Calculations on Ta2CrMn2V [C2/m] with r²SCAN (remark: doubtful) yield a magnetic moment per atom of 0.40 Bohr magnetons per atom. With HSE06, we obtain for As3Ga2In4P3 [P3m1] (P = 3 GPa) a volume change of -4.005 %.